DFT results

monoclinic ZrO2 (P21/c), Sc on Zr's site next to Ta on Zr's site, charge +1, spin 1/2, about C1 symmetry, nucleus: O with 3 Zr at 2.06 to 2.16 Å, 2.73 Å from the atom with the most spin / r2SCAN on HSE06 geometries (remark: in a test radical the isotropic part was over 25% off the all-electron value) / ¹⁷O isotropic hyperfine coupling constant: -6.50 MHz / uniaxial hyperfine constant b of the oxygen-17 nucleus (A∥ = a + 2b): -7.83 MHz
HfZrO4 (Pc), Pt on Hf's site, polar orthorhombic phase, Hf and Zr in alternate (001) planes, charge +1, spin 1/2, about C1 symmetry, nucleus: O with 2 Zr at 2.05 to 2.15 Å and 1 Hf at 2.14 Å, 2.9 Å from the atom with the most spin / PBEsol on HSE06 geometries / ¹⁷O isotropic hyperfine coupling constant: -2.14 MHz / uniaxial hyperfine constant b of the oxygen-17 nucleus (A∥ = a + 2b): -2.31 MHz / ¹⁷O nuclear quadrupole coupling e²Qq/h: 1.91 MHz / spin density integrated over the atom's Voronoi cell: 0.014 electrons
hexagonal La2O3 (P-3m1), Si_La-Ge_La associate, charge +1, spin 1/2, about C1 symmetry, nucleus: O with 1 Si at 1.67 Å and 2 La at 2.42 to 2.43 Å, 2.77 Å from the atom with the most spin / HSE06 (remark: this charge is never the stable one) / ¹⁷O isotropic hyperfine coupling constant: -38.0 MHz / uniaxial hyperfine constant b of the oxygen-17 nucleus (A∥ = a + 2b): -6.11 MHz / ¹⁷O nuclear quadrupole coupling e²Qq/h: -2.21 MHz / ηQ: 0.69 / spin density integrated over the atom's Voronoi cell: 0.050 electrons / atomic s spin population ρs (PAW sphere): 0.005 electrons
monoclinic HfO2 (P21/c), Nb on Hf's site next to interstitial H, charge +1, spin 1/2, about C1 symmetry, nucleus: O with 1 H at 1.91 Å, 1 Nb at 2.05 Å and 2 Hf at 2.08 to 2.14 Å, 2.05 Å from the atom with the most spin / HSE06 / ¹⁷O isotropic hyperfine coupling constant: 2.08 MHz / uniaxial hyperfine constant b of the oxygen-17 nucleus (A∥ = a + 2b): -4.33 MHz / ¹⁷O nuclear quadrupole coupling e²Qq/h: -1.67 MHz / ηQ: 0.51 / spin density integrated over the atom's Voronoi cell: 0.035 electrons / Np↑ − Np↓ in the atom's PAW sphere: 0.008 electrons
α-quartz SiO2 (P3_221), Li_i-Sn_Si associate, charge 0, spin 1/2, about C1 symmetry, nucleus: O with 1 Si at 1.60 Å, 1 Li at 1.83 Å and 1 Sn at 2.11 Å, 2.11 Å from the atom with the most spin / r2SCAN on HSE06 geometries (remark: in a test radical the isotropic part was over 25% off the all-electron value) / ¹⁷O isotropic hyperfine coupling constant: -133 MHz / uniaxial hyperfine constant b of the oxygen-17 nucleus (A∥ = a + 2b): -26.5 MHz
zircon-type HfSiO4, vanadium incorporated on the Hf sublattice, charge 0, spin 1/2, about D2d symmetry, nucleus: O with 1 Si at 1.63 Å and 2 Hf at 2.12 to 2.26 Å, 4.33 Å from the atom with the most spin, mean of 8 alike / PBEsol on HSE06 geometries / ¹⁷O isotropic hyperfine coupling constant: -0.34 MHz / uniaxial hyperfine constant b of the oxygen-17 nucleus (A∥ = a + 2b): -0.21 MHz / spin density integrated over the atom's Voronoi cell: 0.001 electrons
wurtzite ZnO, Cu_Zn-Al_Zn associate, charge +1, spin 1/2, about Cs symmetry, nucleus: O with 4 Zn at 1.97 to 1.98 Å, 4.98 Å from the atom with the most spin / PBEsol on HSE06 geometries / ¹⁷O isotropic hyperfine coupling constant: -1.80 MHz / uniaxial hyperfine constant b of the oxygen-17 nucleus (A∥ = a + 2b): -1.63 MHz / ¹⁷O nuclear quadrupole coupling e²Qq/h: -0.43 MHz / spin density integrated over the atom's Voronoi cell: 0.009 electrons
α-Al2O3 (R-3c), La on Al's site next to Y on Al's site, charge +2, spin 1, about C1 symmetry, nucleus: O with 3 Al at 1.88 to 1.97 Å, 1 O at 2.14 Å and 1 Y at 2.52 Å, 7.27 Å from the atom with the most spin / HSE06 / ¹⁷O isotropic hyperfine coupling constant: -30.6 MHz / uniaxial hyperfine constant b of the oxygen-17 nucleus (A∥ = a + 2b): -41.7 MHz / ¹⁷O nuclear quadrupole coupling e²Qq/h: -8.09 MHz / ηQ: 0.35 / spin density integrated over the atom's Voronoi cell: 0.510 electrons / atomic s spin population ρs (PAW sphere): 0.011 electrons